Simulation summary

Sc4NS (space group C2/m) by DFT-r2SCAN => average DOS within approximately ±0.2 eV of the Fermi level 0.573 states/eV per atom
O6 Ta1 Ti1 V1 (space group P42nm), neutral Ti antisite on the vanadium site (Ti_V), 36-atom host supercell by DFT-HSE06 => total magnetization of the cell 7 μ_B
Au1 Nb6 Rh1 (space group Pm-3), Pd substitutional on Au (Pd_Au), 1-in-4 replacement by PET-OMat-S (machine-learned potential) => ΔE_sub -0.3 eV
Ge2 Hf1 Ni2 (space group I4/mmm), (100) surface, t_film = 5.7 Å by DFT-PBEsol => computed band-gap energy 0.0 eV
Ba3 Fe2 Nb1 O9 (space group P-3m1), Mn substitutional on Fe (Mn_Fe), 1-in-4 replacement by DFT-r2SCAN => ΔE_sub -1.9 eV
Nb2MoSi2 (space group P4/mbm) by DFT-r2SCAN => average DOS within approximately ±0.4 eV of the Fermi level 0.580 states/eV per atom
Sr2CrTaO6 (space group I4/m), neutral Sr vacancy, 30-atom cell by DFT-HSE06 (remark: not the ground state; doubtful: the run may have ended in a false, metastable or unconverged electronic or spin state) => computed width of the largest electronic gap close to EF 1.359 eV, computed energy gap between occupied and unoccupied states 0.000 eV, max. atomic spin moment ms 2.484 μ_B
ordered Si0.5Ge0.5 (space group P4122), (001) surface, 9.7-Å-thick slab passivated with hydrogen by DFT-HSE06 => computed minimum direct band gap 1.924 eV
Ca2 Mg1 S3 (space group P-3m1), (11-20) surface, t_film = 9.7 Å by MS0 => valence band maximum below the vacuum level 4.6 eV
Na2 Pt1 Te2 (space group Cmc21), I substitutional on Te (I_Te) (5-fold site), 1-in-12 replacement by DFT-r2SCAN => computed width of the largest electronic gap close to EF 0.834 eV, computed energy gap between occupied and unoccupied states 0.000 eV
Ni1 Ru3 (space group P-6m2), (11-20) surface, t_film = 6.7 Å by EV93 => average DOS within approximately ±0.2 eV of the Fermi level 1.459 states/eV per atom
Ag1 Cr1 F1 O3 (space group C2/m), two-dimensional crystal, layer count 2 by r²SCAN+rVV10 => hole effective mass (harmonic mean over directions) 2.233 m₀
As1 Br2 Ca4 P1 (space group P2/m), neutral interstitial He atom (He_i), 32-atom host supercell by DFT-PBEsol => computed width of the largest electronic gap close to EF 1.332 eV, computed energy gap between occupied and unoccupied states 1.332 eV
ordered SnPtS2.5Se1.5 (space group Pm), P substitutional on S (P_S) (site 2 of 5), 1-in-10 replacement by rVV10 => ΔE_sub 1.4 eV
PtPd4InGe (space group P4/mmm), Ag substituting for Pt, 1 in 4 by DFT-r2SCAN => cell parameter a 4.029 angstrom, cell length c 7.001 angstrom, ⟨dNN⟩ (dopant site, 12-fold coordination) 2.864 angstrom, relative change in mean atomic volume 0.422 %
ordered AlP0.5As0.5 (space group Pmn21), (100) surface, t_film = 7.9 Å by DFT-r2SCAN => EA 3.8 eV
Ca2BiSb (space group R3m), (11-20) surface, 9.8 Å film by DFT-HSE06 => valence band maximum below the vacuum level 4.1 eV
Ga1 Ni1 Sc2 (space group P4/mmm), (110) surface, t_film = 9.1 Å by DFT-PBEsol => work function 3.8 eV
Ga1 Ni1 V1 (space group P63/mmc), neutral missing Ga atom (Va_Ga), 36-atom host supercell by DFT-r2SCAN => average DOS within approximately ±0.4 eV of the Fermi level 0.887 states/eV per atom
Ca3 La1 Ni8 (space group R3m), neutral missing Ni atom (V_Ni) (site 2 of 4), 36-atom host supercell, chemical potentials taken from the elemental phases by DFT-PBEsol => E_f 1.5 eV
Cr6 W7 (space group R-3m) by MACE-MPA-0 (machine-learned potential) => elastic tensor component C44 98.64 GPa, Poisson's ratio νH in the Hill approximation 0.336, longitudinal wave velocity of the polycrystalline aggregate 5.215 km s⁻¹, polycrystalline transverse sound velocity 2.590 km s⁻¹, elastic Debye temperature θD 358.9 K
Al3 Rh2 (space group P-3m1), neutral missing Al atom (V_Al) (6-fold site), 30-atom host supercell by SG4 => average DOS within approximately ±0.4 eV of the Fermi level 0.510 states/eV per atom
Ca2 Ga1 Ir2 Si1 (space group P4mm), neutral interstitial H atom (H_i), 24-atom host supercell by r²SCAN+D3(BJ) => average DOS within approximately ±0.4 eV of the Fermi level 0.324 states/eV per atom
In3 N7 Sc4 (space group Imm2), C substitutional on N (C_N) (site 3 of 7), 1-in-14 replacement by MS-PBEl (remark: doubtful: it includes the strain energy of another functional's geometry) => ΔE_sub 3.4 eV